Simulation summary

Calculations on tetragonal (P42/nmc) ZrO₂:La with La at a cation-site fraction of 12.5% and compensating V_O at an O-site fraction of 3.12% (Zr₂₈La₄O₆₂ SQS supercell, one configuration, matched to the polar phase's (001) plane at 0% biaxial strain, own lowest-energy orientation) with PBEsol (remark: not checked against measurements; the tetragonal cell is distorted, and is tetragonal only on average) yield a mean high-frequency relative permittivity of 5.44. With ωB97M-V//ωB97X-D3(BJ), we obtain for gaseous V(OH)3 (name: trihydroxovanadium) a ground state multiplicity M of 3. With r2SCAN + T-matrix and Boltzmann transport, we obtain for Sn on Ga's site in zinc-blende GaSb in F-43m (charge +1, no free-carrier scattering, 1e20 defects/cm³) (remark: this method missed its lab check on dopants that give free carriers; the defect's scattering is probably a little low) a reduction in lattice thermal conductivity at 300 K of 20 % and an added lattice thermal resistivity Δ(1/κ_L) at 300 K of 6.9 m K/kW. With ωB97X-D3(BJ), we obtain for gaseous SnFI3⁻ (doublet, anion of: fluorotriiodotin) a most positive spin population of an individual iodine atom from Hirshfeld analysis of 0.24. Calculations on SiCl2 adsorbed on Si-terminated MnP-type RhSi(011) (axes b < a < c) with rev-vdW-DF2 (remark: this method missed its lab check) yield a binding energy to the surface (negative if bound) of -2.71 eV and an E_form (ref. HCl(g), SiH₄(g), H₂(g)) of -2.91 eV. With r2SCAN+rVV10, we obtain for a substrate-free HfO₂ film 8 cation layers thick, cut parallel to the (100) plane of the tetragonal P42/nmc crystal (planes indexed using lattice constants 3.6, 3.6, 5.2 Å, after adsorption of 4 H₂O on each face of the 37 Å² cell) (remark: not checked against measurements; it may have no barrier to the lower form; some molecules are loosely bound and turn easily; sensitive to the arrangement of H; only metastable) a cation interlayer distance d_1,2, counted from the higher-vacuum-level face of 1.588 angstrom, a cation interlayer distance d_2,3, counted from the higher-vacuum-level face of 1.923 angstrom, a cation interlayer distance d_3,4, counted from the higher-vacuum-level face of 1.719 angstrom, a cation interlayer distance d_4,5, counted from the higher-vacuum-level face of 1.854 angstrom, a cation interlayer distance d_5,6, counted from the higher-vacuum-level face of 1.684 angstrom and a cation interlayer distance d_6,7, counted from the higher-vacuum-level face of 1.989 angstrom. With RPBE on rescaled r2SCAN geometries, we obtain for an unsupported (100) film with a thickness of 2.31 nm, made of Ir in Fm-3m (12-layer slab at 300 K, current in the [001] direction) (remark: not checked against measurements) a ballistic conductance per unit width for a Fermi level shift of -0.2 eV of 48.5 G₀/nm, a ballistic conductance per unit width for a Fermi level shift of -0.1 eV of 47.8 G₀/nm, a ballistic conductance per unit width for a Fermi level shift of +0.1 eV of 51.1 G₀/nm and a ballistic conductance per unit width for a Fermi level shift of +0.2 eV of 51.7 G₀/nm. With scalar-relativistic CCSD(T), we obtain for a free pair of neutral nitrogen and calcium atoms (lowest potential curve found, separated-atom asymptote set to zero) (remark: not checked against measurements; less sure, as one determinant describes the pair poorly) an interatomic potential at 0.9 Å of 41.00 eV. Calculations on the reaction Si-N + HF → Si-F + H-N of one molecule with one Si-N bond in amorphous SiOCN with 11 at.% H (Si₄₀O₄₀N₁₈C₁₀H₁₄ model) (at one 1.73 Å bond picked for a low transition state, with the attacked Si bonded to 2 O, 1 N and 1 C, and the leaving N to 3 Si at angles of 107° and 135° to the bond, with the molecule beside it, before it reacts) with r2SCAN+rVV10 (remark: the glass is a bond-switching model) yield a separation between the Si under attack and the departing N of 1.73 angstrom, an internuclear distance r between the attacked silicon and the fluorine of the attacking molecule of 3.33 angstrom, a distance between the attacking molecule's fluorine and the transferring hydrogen of 0.98 angstrom and a N(leaving)–H(transferred) distance of 3.44 angstrom. With r2SCAN + transition-state theory with a kT/h prefactor, we obtain for a Si dangling bond backed by two Si and one O near the SiO₂/Si₀.₇₅Ge₀.₂₅(001) interface, with the Si₀.₇₅Ge₀.₂₅ strained to Si (0.7 Å into the Si0.75Ge0.25 from interface 2, total charge 0, reaction: Si-H → bare Si + H on a nearby anion) (remark: one path at one site in one model; the same calculation in HSE06 missed its lab check) a log10 of the ZPE-corrected forward rate constant in s⁻¹ at 125 °C of -26.7, a log10 of the ZPE-corrected forward rate constant in s⁻¹ at 400 °C of -10.3, a zero-point-corrected log10 of the reverse reaction rate in s⁻¹ at 125 °C of 7.7 and a zero-point-corrected log10 of the reverse reaction rate in s⁻¹ at 400 °C of 10.0. Calculations on P21/c HfO₂ with 6.25% of the cations replaced by Gd, charge-balanced by O vacancies at 1.56% site concentration (Hf₃₀Gd₂O₆₃ SQS supercell, one configuration, matched to the polar phase's (111) plane at -1% biaxial strain, own lowest-energy orientation) with HSE06 on r2SCAN+rVV10 geometries (remark: not checked against measurements; the monoclinic phase is strongly distorted; 4f levels left out) yield a calculated E_gap (counting any defect levels) of 5.6 eV. With PBEsol ΔSCF on r2SCAN+rVV10 geometries, we obtain for a Cl atom (in Cl3Hf; bonded to Hf; accepting an H bond from N; one of 3 alike) of the adsorbed product of the step N-H* + HfCl4 → N-HfCl3* + HCl on fully NH-covered TiN(111), with NH on the N sites that continue the bulk lattice (adsorbate coverage of 1.08 per nm²) (remark: its lab check passed, but had no case like this; an idealized termination; the product may have lower forms) a binding energy of the Cl 2p3/2 photoemission line (zero at the Fermi level, calibrated using one measured line) of 198.55 eV.